Simulation summary

We ran HSE06 on an O vacancy near the interface of nitrided SiO2 on the polar faces of 4H-SiC (4.3 Å into the amorphous SiO2 from interface 2, the C face, (000-1), of 4H-SiC against nitrided SiO2, at a site bonded to 2 Si) (remark: one site in one model; not converged with the cell's size; this method missed its lab check; includes rebonding) and found that its ΔQ (+2/0) is 15.5 amu^½ Å. We ran LDA on the Ruddlesden-Popper phase Sr3Ti2O7 with 1 La-for-Sr and 1 Na-for-Sr substitutions per 2 formula units (lowest arrangement found, stress-free, space group P1, the ideal Ruddlesden-Popper cell's axes a ≤ b) (remark: the same calculation in PBEsol on the r2SCAN+rVV10 structure missed its lab check) and found that its electronic dielectric constant along a is 5.50, its ε∞ (E ∥ b) is 5.49 and its high-frequency dielectric constant along c is 5.05. When [NbOF5]²⁻(aq) (octahedral, singlet) is calculated with ωB97M-V/SMD//B3LYP-D4 with no outer waters, the highest occupied MO energy is -10.893 eV, the orbital energy of the possibly diffuse LUMO is 1.000 eV, the implicit solvation energy is -839.0 kJ mol⁻¹ and the dipole moment in the center-of-mass frame is 0.58 D. We ran RPA@PBEsol//r2SCAN+rVV10 on H2S on hydroxyl-covered wurtzite ZnO (10-10) with μ1-OH, bridging OH and H2O densities of 3.0, 3.0 and 3.0 nm⁻², respectively (coverage 0.75 per nm², intact) (remark: not checked against measurements; at best metastable, as a reacted form is lower in r2SCAN+rVV10) and found that its Ead (negative values indicate attraction to the surface) is -0.21 eV.